Simulation summary

| formula | space group | functional | remark | result |
|---|---|---|---|---|
| TaIr2Ga | I4/mmm | r²SCAN+SOC | - | heat of formation -0.65 eV per atom |
| Cu$_2$Al$_2$Te$_3$Se | C2 | DFT (PBEsol) | doubtful | ε(0) 11.5 |